DFT results

* Na<sub>4</sub>Ag<sub>2</sub>PSb in Amm2, No. 38, Ge<sub>Sb</sub> defect, site fraction 1/4: B1WC theoretical widest DOS gap near the Fermi level E<sub>F</sub> 0.268 eV, theoretical energy gap between occupied and unoccupied states 0.000 eV, total magnetic moment per cell 0.996 μB, maximum local spin moment 0.231 μB
* Ba<sub>2</sub>RhAuN in P4/mmm, No. 123: mBEEF average volume per atom 25.2 Å3/atom
* Co<sub>2</sub>PdAl<sub>3</sub> in P4/mmm, No. 123: r2SCAN+rVV10 electronic density of states near the Fermi level (within about 0.2 eV) 0.294 states/eV per atom
* Zn2CdTe3 in Cmc21, (100) surface, 19.7 Å film: DFT (r2SCAN) IP 5.50 eV
* Y<sub>4</sub>ScSiTe<sub>5</sub> in C2/m, No. 12: DFT (r2SCAN) ΔH<sub>f</sub> -1.50 eV per atom
* Pb<sub>5</sub>Se<sub>4</sub>Te in I4/mmm, No. 139, (110) face, 12.4 Å thick film: hybrid DFT (HSE06) E<sub>surf</sub> 0.08 J m⁻²
* Mg<sub>2</sub>GeO<sub>4</sub> (magnesium orthogermanate) in R-3, No. 148, neutral V<sub>Mg</sub> defect (site 1 of 2), pure-element reservoirs, 42-atom supercell: PET-OMat-S+D3(BJ) (machine-learned potential) E<sub>f</sub> 9.33 eV
* Ga<sub>2</sub>TeS in P-3m1, No. 164, 2D form, 4-layer: rev-vdW-DF2 IP 5.54 eV
* In<sub>3</sub>Al<sub>3</sub>PSb<sub>5</sub> in P3m1, No. 156: DFT (r2SCAN) length of lattice vector a 4.412 Å, length of lattice vector c 21.85 Å
* Ag<sub>5</sub>Te<sub>2</sub>Se in C2/c, No. 15, (010) face, 13.4 Å thick film: hybrid DFT (HSE06) vacuum work function 5.50 eV
* In4Al3N7 in I-4m2, Pb substituting for In (site 1 of 2), 25% Pb: DFT (r2SCAN) length of lattice vector a 3.358 Å, length of lattice vector c 33.82 Å, doped-site bond distance d<sub>avg</sub>, averaged over the 4 nearest neighbours 2.280 Å, ΔV/V (per-atom volumes) 3.503 %
* YFBr<sub>2</sub> in P6<sub>3</sub>/mmc, No. 194, 2D form, 3-layer: HSE06+D3 mean distance to the closest neighbouring atom 2.636 Å, height difference Δz between the highest and lowest atoms 18.31 Å, mean layer spacing 7.231 Å
* MgAgCu<sub>2</sub> in I4/mmm, No. 139, (100) face, 5.8 Å thick film: DFT (r2SCAN) E<sub>surf</sub> 1.17 J m⁻²
* Fe2Pd6Au in Fmmm: MACE-MPA-0 (machine-learned potential) (remark: without LO-TO splitting) highest-frequency Γ mode without LO–TO splitting 203 1/cm
* ScAlO<sub>3</sub> (scandium aluminate) in P2<sub>1</sub>/m, No. 11, (010) face, 9.7 Å thick film: DFT (PBEsol) conduction band minimum below the vacuum level 1.77 eV
* LaAuZnAs<sub>2</sub> in P3m1, No. 156: rev-vdW-DF2 electronic density of states near the Fermi level (within about 0.2 eV) 0.069 states/eV per atom
* MgSc4AgZn2 in R-3m, (11-20) surface, 4.8 Å film: DFT (PBEsol) electronic density of states near the Fermi level (within about 0.2 eV) 1.428 states/eV per atom
* rock-salt KCl in Fm-3m, neutral Cl vacancy, 32-atom cell: DFT (r2SCAN) total magnetic moment per cell 1.002 μB, maximum local spin moment 0.011 μB
* CaMgS<sub>2</sub> in Cmcm, No. 63, (001) face, 13.7 Å thick film: DFT (r2SCAN) IP 5.33 eV
* InGa<sub>5</sub>Se<sub>2</sub>S<sub>4</sub> in Cm, No. 8, 2D form, layer count 1: LAK (remark: doubtful) IP 6.49 eV
* α-quartz SiO2 in P3221, (0001) surface, 9.1 Å film: DFT (LDA) conduction band minimum below the vacuum level 4.49 eV [experiment: SiO2 (amorphous): electron affinity 0.9 eV (298 K)]
* Ca<sub>2</sub>Zn<sub>4</sub>AlGe<sub>3</sub> in P-4m2, No. 115: DFT (r2SCAN) electronic density of states near the Fermi level (within about 0.4 eV) 0.177 states/eV per atom
* BaCuMnSe<sub>3</sub> in Cmcm, No. 63, (110) face, 3.8 Å thick film: MACE-MPA-0 (machine-learned potential) E<sub>surf</sub> 0.30 J m⁻²
* AcCuF<sub>6</sub> in R-3m, No. 166: HSE12 magnetization M 0.25 μ_B/atom